Calculated properties

Within r2SCAN+rVV10, As2 Ca6 I3 P1 (space group No. 12) is found to have a principal component of the electric field gradient at the arsenic site of 3.08 ×10²¹ V/m², an EFG asymmetry (As) of 0.00, an As quadrupolar coupling magnitude of 23.1 MHz, a frequency of the uppermost As NQR line of 11.6 MHz, a principal component of the electric field gradient at the phosphorus site of 1.33 ×10²¹ V/m² and an EFG asymmetry (P) of 0.01.
B3 Ni1 Ta1 (space group No. 63) was studied in DFT (r2SCAN), where its volume equals 9 Å³ per atom.
Within DFT (r2SCAN), manganese aluminum boride (space group No. 127) is found to have a net magnetization of 0.0 μB per atom.
Within DFT (r2SCAN), Ge13 P1 Pt1 Si17 (space group No. 1) is found to have a formation energy per atom of 0.0 eV/atom.
Within r2SCAN with spin–orbit coupling, CuGaAl4Se8 (space group P-42m) is found to have a r²SCAN bandgap including SOC of 1.28 eV.
Within r2SCAN with spin–orbit coupling, β-sodium disulfide is found to have a valence-band spin splitting of 0.00 meV, a coefficient α of the SOC-induced valence-band spin splitting of 0.00 eV Å, a spin-splitting energy ΔE (CB) of 0.00 meV and a spin-splitting strength α in the conduction band of 0.00 eV Å.
Within DFT (r2SCAN), Hf1 Ni4 P2 (space group No. 136) (remark: metallic, and in good metals electrons carry most of the heat) is found to have a B/G ratio of 2.50, a P-wave velocity VP of 5.91 km/s, a vt of 3.02 km/s, an average acoustic velocity of 3.38 km/s, a Debye temperature θD of 441 K and a minimum lattice thermal conductivity of 1.3 W/(m·K).
CuAl7 (space group Fm-3m) was studied in DFT (r2SCAN), where its real dielectric function ε1(633 nm) equals -38 and its optical dielectric constant (imaginary part, 633 nm) equals 33.
CH4N5Cl (space group No. 9) was studied in r2SCAN+rVV10, where its dE_g/dP equals -37.1 meV/GPa, its theoretical band-gap deformation potential dE_g/d ln V equals 0.49 eV, its theoretical hydrostatic deformation potential of the lowest direct gap (dE/d ln V) equals 0.84 eV and its bulk modulus (K) equals 13.3 GPa.
Within DFT (r2SCAN), La1 Mg1 Ni1 Zn2 (space group No. 44) is found to have a Mg quadrupolar coupling magnitude of 3.94 MHz, a frequency of the uppermost Mg NQR line of 1.18 MHz, a principal component of the electric field gradient at the nickel site of -5.39 ×10²¹ V/m², an EFG asymmetry (Ni) of 0.56, a Ni quadrupolar coupling magnitude of 21.1 MHz and a frequency of the uppermost Ni NQR line of 11.1 MHz.
Within DFT (r2SCAN), Ag6 In1 La2 (space group No. 164) is found to have a R at λ = 450 nm of 52 %, a R at λ = 550 nm of 62 %, a R at λ = 633 nm of 68 % and a R at λ = 650 nm of 69 %.
Cu1 Se3 Ta1 (space group No. 62) was studied in DFT (r2SCAN), where its average Bader volume of Cu equals 13.8 Å^3, its average Bader volume of Ta equals 13.4 Å^3 and its average Bader volume of Se equals 28.4 Å^3.
Within hybrid DFT (HSE06), H1 Lu1 Ni2 Si1 (space group No. 63) is found to have a theoretical E_gap of 0.0 eV.
Within DFT (r2SCAN), Ca1 Ir5 Ti4 (space group No. 123) is found to have a volume of 16 Å³ per atom.
RbPdAs (space group C2/m) was studied in hybrid DFT (HSE06), where its theoretical E_gap equals 0.0 eV.
Within DFT (r2SCAN), Pd3 Rh1 Sc4 (space group No. 123) is found to have a theoretical E_gap of 0.0 eV.
Within DFT (r2SCAN), zirconium dialuminide (space group No. 194) is found to have an Al–Al nearest-neighbor distance of 2.57 angstrom and a nearest-neighbour Zr–Al distance of 3.09 angstrom.
PtSiSb (space group P21/c) was studied in r2SCAN with spin–orbit coupling, where its r²SCAN bandgap including SOC equals 0.21 eV.
Al2Mo3O12 (space group Pbcn) was studied in DFT (r2SCAN), where its bulk modulus (K) equals 49.6 GPa.
Within r2SCAN+rVV10, Br9 Cs3 La2 (space group No. 167) is found to have an energy above hull (E_hull) of 44 meV atom⁻¹, a cohesive energy of 3.91 eV/atom and a crystal density of 4.31 g/cm^3.
Within r2SCAN+U, Fe8 O9 (space group No. 2) is found to have a modulus of elasticity in shear of 67.8 GPa, an E-modulus of 178 GPa, a Poisson's coefficient ν of 0.31, a crystal density of 5.47 g/cm^3, a bulk modulus (K) of 156 GPa and a universal elastic anisotropy index of 0.03.
Ce1 Sn1 Zn1 (space group No. 194) was studied in DFT (r2SCAN), where its Ce-site μ_spin magnitude (incl. SOC) equals 1.02 μB.
Within r2SCAN+rVV10, Cu3(TeO3)2F2 (space group C2/m) is found to have a formation energy per atom of -1.1 eV/atom.
Within DFT (r2SCAN), La1 Mn1 P2 Rh1 (space group No. 119) is found to have a Drude plasma frequency of 1.63 eV, a root mean square (RMS) electron velocity on the Fermi surface of 1.85 ×10⁵ m/s, a resistivity–mean free path product (ρλ) of 37.5 ×10⁻¹⁶ Ω m², a smallest intraband plasma frequency of 1.51 eV, a largest principal plasma frequency of 1.85 eV and a resistivity × MFP along the best axis of 31.5 ×10⁻¹⁶ Ω m².
Within DFT (r2SCAN), LuNi5 (space group P6/mmm) (remark: metallic, and in good metals electrons carry most of the heat) is found to have a B/G ratio of 2.06, a P-wave velocity VP of 5.32 km/s, a vt of 2.88 km/s, an average acoustic velocity of 3.22 km/s, a Debye temperature θD of 408 K and a minimum lattice thermal conductivity of 1.1 W/(m·K).
La6 Ru1 Zn5 (space group No. 71) was studied in DFT (r2SCAN) (remark: metallic, and in good metals electrons carry most of the heat), where its B/G ratio equals 2.55, its P-wave velocity VP equals 3.50 km/s, its vt equals 1.78 km/s, its average acoustic velocity equals 1.99 km/s, its Debye temperature θD equals 201 K and its minimum lattice thermal conductivity equals 0.45 W/(m·K).
Within r2SCAN+rVV10, C18H22CuN4O8 (space group No. 2) is found to have a per-atom electron population of the occupied C(2p) states of 2.5, a band center ε_2p − E_VBM of occupied C states of -5.61 eV, a per-atom electron population of the occupied O(2p) states of 4.7 and a band center ε_2p − E_VBM of occupied O states of -3.32 eV.
Pd1 Pt9 Ta2 (space group No. 123) was studied in DFT (r2SCAN), where its unscreened plasma energy of the conduction electrons equals 3.61 eV, its lowest bare plasma energy over all polarisations equals 2.45 eV, its opaque-surface solar absorptance α_sol equals 38 %, its visible light transmission (VLT) through a 10 nm film equals 12 %, its spectral width of the indefinite-permittivity range equals 0.00 eV and its average interband contribution to Im(ε) in the 800–2500 nm range equals 44.
RaZnOS (space group Cmcm) was studied in DFT (r2SCAN), where its theoretical E_gap equals 2.6 eV.
Within r2SCAN+rVV10 shifted to the HSE06 gap, C7H12N2O6 (space group No. 4) is found to have an absorption threshold for vertical transitions at α = 1 μm⁻¹ of 4.17 eV, a theoretical offset of the absorption onset above the band gap of 0.28 eV, an absorption threshold for vertical transitions at α = 10 μm⁻¹ of 4.23 eV, an α_dir(589 nm) of 0.00 per μm and an ideal solar cell efficiency for a 0.5 μm thick absorber with direct absorption only of 0.0 %.
Within r2SCAN+rVV10 shifted to the HSE06 gap, Cl8 Cu2 Rb1 Rh1 (space group No. 147) is found to have a refractive index in the long-wavelength limit of 2.30, an electronic part of the relative permittivity (εel) of 5.31, a n(589 nm) of 2.07, a zero-frequency electronic birefringence Δn(0) of 0.093, a birefringence at 589 nm of 0.260 and an absorption threshold for vertical transitions at α = 1 μm⁻¹ of 1.86 eV.
Within DFT (r2SCAN), Ag2 Au6 Sn1 (space group No. 12) is found to have a nearest-neighbour Ag–Au distance of 2.85 angstrom and a nearest-neighbour Au–Sn distance of 2.87 angstrom.